Computed values

amorphous phase of InGaZnO4 (270 K/ps quench), O atom (neighbours Zn at 1.95 Å (which has 4 O), Zn at 1.97 Å (4 O), In at 2.21 Å (4 O), In at 2.49 Å (5 O); 3.15 Å from the defect) at an O vacancy (charge +1; the missing O was bonded to 1 In and 2 Zn; nearest metals Zn at 1.7 Å, In at 1.9 Å, Zn at 2.3 Å, In at 3.3 Å and Zn at 3.3 Å) / HSE06 on r2SCAN geometries (remark: not checked against measurements; a learned potential made the glass; it may ionize in a larger cell; this form is never the stable one in HSE06) / A_iso(¹⁷O): -83.0 MHz / ¹⁷O HFC tensor principal value of least magnitude: -67.0 MHz / oxygen-17 principal hyperfine parameter A of intermediate magnitude: -67.0 MHz / largest-magnitude principal value of the ¹⁷O hyperfine tensor: -116 MHz
amorphous indium gallium zinc oxide with an atomic ratio of In:Ga:Zn = 1:3:2, O atom (neighbours Ga at 1.86 Å (which has 3 O), Ga at 1.92 Å (4 O), In at 2.19 Å (5 O); H at 2.24 Å; 1.88 Å from the defect) at an O vacancy holding one H (charge 0; as H on metal; the missing O was bonded to 3 Ga; nearest metals Ga at 1.9 Å, Ga at 1.9 Å, Ga at 2.5 Å, Ga at 3.3 Å and Ga at 3.3 Å) / LAK on r2SCAN geometries (remark: not checked against measurements; a learned potential made the glass; this form is never the stable one in HSE06) / A_iso(¹⁷O): -76.2 MHz / ¹⁷O HFC tensor principal value of least magnitude: -65.0 MHz / oxygen-17 principal hyperfine parameter A of intermediate magnitude: -65.3 MHz / largest-magnitude principal value of the ¹⁷O hyperfine tensor: -98.4 MHz
amorphous In-Ga-Zn oxide (In:Ga:Zn = 1:3:6), O atom (neighbours Zn at 1.86 Å (which has 3 O), Zn at 1.88 Å (3 O), Zn at 1.97 Å (4 O); 2.98 Å from the defect) at an O vacancy (charge +1; the missing O was bonded to 4 Zn; nearest metals Zn at 1.9 Å, Zn at 2.0 Å, Zn at 2.3 Å, Zn at 2.5 Å and Zn at 2.6 Å) / LAK on r2SCAN geometries (remark: not checked against measurements; a learned potential made the glass; it may ionize in a larger cell; this form is never the stable one in HSE06) / A_iso(¹⁷O): -59.7 MHz / ¹⁷O HFC tensor principal value of least magnitude: -53.5 MHz / oxygen-17 principal hyperfine parameter A of intermediate magnitude: -54.1 MHz / largest-magnitude principal value of the ¹⁷O hyperfine tensor: -71.5 MHz
amorphous gallium zinc oxide with an atomic Ga:Zn ratio of 1:2, O atom (neighbours Zn at 1.89 Å (which has 3 O), Zn at 2.00 Å (4 O), Zn at 2.05 Å (5 O), Zn at 2.08 Å (5 O); 2.73 Å from the defect) at an O vacancy (charge +1; the missing O was bonded to 1 Ga and 3 Zn; nearest metals Zn at 1.6 Å, Zn at 1.9 Å, Zn at 2.2 Å, Ga at 3.2 Å and Zn at 3.2 Å) / LAK on r2SCAN geometries (remark: not checked against measurements; a learned potential made the glass; this form is never the stable one in HSE06) / A_iso(¹⁷O): -59.8 MHz / ¹⁷O HFC tensor principal value of least magnitude: -47.4 MHz / oxygen-17 principal hyperfine parameter A of intermediate magnitude: -47.5 MHz / largest-magnitude principal value of the ¹⁷O hyperfine tensor: -84.7 MHz
amorphous indium gallium zinc oxide with an atomic ratio of In:Ga:Zn = 1:1:2, O atom (neighbours Ga at 1.82 Å (which has 3 O), Zn at 1.99 Å (4 O), Zn at 2.12 Å (4 O), In at 2.28 Å (6 O); 3.05 Å from the defect) at an O vacancy (charge +1; the missing O was bonded to 1 In and 2 Ga; nearest metals Ga at 1.8 Å, In at 2.3 Å, Ga at 3.0 Å, Zn at 3.1 Å and Ga at 3.4 Å) / LAK on r2SCAN geometries (remark: not checked against measurements; a learned potential made the glass; it may ionize in a larger cell; this form is never the stable one in HSE06) / A_iso(¹⁷O): -49.8 MHz / ¹⁷O HFC tensor principal value of least magnitude: -42.7 MHz / oxygen-17 principal hyperfine parameter A of intermediate magnitude: -42.8 MHz / largest-magnitude principal value of the ¹⁷O hyperfine tensor: -63.9 MHz
amorphous indium zinc oxide with an atomic In:Zn ratio of 1:5, O atom (neighbours Zn at 1.95 Å (which has 4 O), Zn at 1.96 Å (4 O), Zn at 1.96 Å (3 O), Zn at 2.08 Å (4 O); 2.51 Å from the defect) at interstitial H (charge 0; as H on metal; nearest metals Zn at 1.7 Å, Zn at 1.7 Å, Zn at 2.4 Å, Zn at 2.7 Å and Zn at 2.8 Å) / LAK on r2SCAN geometries (remark: a learned potential made the glass; this form is never the stable one in HSE06) / A_iso(¹⁷O): -21.5 MHz / ¹⁷O HFC tensor principal value of least magnitude: -10.0 MHz / oxygen-17 principal hyperfine parameter A of intermediate magnitude: -10.3 MHz / largest-magnitude principal value of the ¹⁷O hyperfine tensor: -44.0 MHz
amorphous indium gallium zinc oxide with an atomic ratio of In:Ga:Zn = 2:1:1, O atom (neighbours Ga at 1.85 Å (which has 4 O), Ga at 1.86 Å (4 O), Zn at 1.99 Å (4 O); 2.59 Å from the defect) at an O vacancy (charge +1; the missing O was bonded to 2 In and 2 Zn; nearest metals Zn at 1.9 Å, Zn at 2.0 Å, In at 2.4 Å, In at 2.5 Å and Ga at 3.3 Å) / DFT-r2SCAN (remark: not checked against measurements; a learned potential made the glass; it may ionize in a larger cell; this form is never the stable one in HSE06) / A_iso(¹⁷O): -29.0 MHz / ¹⁷O HFC tensor principal value of least magnitude: -24.4 MHz / oxygen-17 principal hyperfine parameter A of intermediate magnitude: -24.5 MHz / largest-magnitude principal value of the ¹⁷O hyperfine tensor: -38.1 MHz
amorphous gallium zinc oxide with an atomic Ga:Zn ratio of 5:1, O atom (neighbours Ga at 1.77 Å (which has 4 O), Ga at 1.85 Å (4 O); 2.72 Å from the defect) at an O vacancy holding one H (charge 0; as H on metal; the missing O was bonded to 3 Ga; nearest metals Ga at 1.7 Å, Ga at 2.2 Å, Ga at 2.3 Å, Zn at 3.2 Å and Ga at 3.5 Å) / HSE06 on r2SCAN geometries (remark: not checked against measurements; a learned potential made the glass; this form is never the stable one in HSE06) / A_iso(¹⁷O): -20.1 MHz / ¹⁷O HFC tensor principal value of least magnitude: -12.0 MHz / oxygen-17 principal hyperfine parameter A of intermediate magnitude: -12.0 MHz / largest-magnitude principal value of the ¹⁷O hyperfine tensor: -36.3 MHz